{"formula": "tetragonal Au5ZnBi", "sg": "#123", "xc": "DFT-r2SCAN", "Au 5d orbital occupancy per atom": 9.7, "DOS-weighted average of E − E_F over occupied Au 5d states [eV]": -4.61, "Zn 3d orbital occupancy per atom": 10, "DOS-weighted average of E − E_F over occupied Zn 3d states [eV]": -7.84, "Bi 6s orbital occupancy per atom": 2.0, "DOS-weighted average of E − E_F over occupied Bi 6s states [eV]": -10.99}